First-principles data

gaseous POBr3 (name: tribromooxophosphorus) was studied in binary-encounter-Bethe (BEB) theory on G0W0 levels//ωB97X-D3(BJ) (remark: not checked against measurements), where its total electron-impact ionization cross section at 100 eV equals 15.4 Å², its total electron-impact ionization cross section at 200 eV equals 11.9 Å², its total electron-impact ionization cross section at 500 eV equals 6.82 Å² and its total electron-impact ionization cross section at 1000 eV equals 4.09 Å².

gaseous MnCl3 (name: manganese trichloride) was studied in binary-encounter-Bethe (BEB) theory on G0W0 levels//ωB97X-D3(BJ) (remark: not checked against measurements), where its total electron-impact ionization cross section at 100 eV equals 12.8 Å², its total electron-impact ionization cross section at 200 eV equals 10.3 Å², its total electron-impact ionization cross section at 500 eV equals 6.16 Å² and its total electron-impact ionization cross section at 1000 eV equals 3.77 Å².

Within binary-encounter-Bethe (BEB) theory on G0W0 levels//ωB97X-D3(BJ), gaseous SnH2(OH)2 (name: dihydridodihydroxotin) (remark: not checked against measurements) is found to have a total electron-impact ionization cross section at 100 eV of 8.32 Å², a total electron-impact ionization cross section at 200 eV of 6.76 Å², a total electron-impact ionization cross section at 500 eV of 4.04 Å² and a total electron-impact ionization cross section at 1000 eV of 2.47 Å².

gaseous NEt (name: ethylnitrene) was studied in binary-encounter-Bethe (BEB) theory on G0W0 levels//ωB97X-D3(BJ) (remark: not checked against measurements), where its total electron-impact ionization cross section at 100 eV equals 7.36 Å², its total electron-impact ionization cross section at 200 eV equals 5.92 Å², its total electron-impact ionization cross section at 500 eV equals 3.50 Å² and its total electron-impact ionization cross section at 1000 eV equals 2.13 Å².

gaseous Sb(CF3)3 (name: tris(trifluoromethyl)antimony) was studied in binary-encounter-Bethe (BEB) theory on G0W0 levels//ωB97X-D3(BJ) (remark: not checked against measurements), where its total electron-impact ionization cross section at 100 eV equals 18.3 Å², its total electron-impact ionization cross section at 200 eV equals 16.6 Å², its total electron-impact ionization cross section at 500 eV equals 10.9 Å² and its total electron-impact ionization cross section at 1000 eV equals 6.95 Å².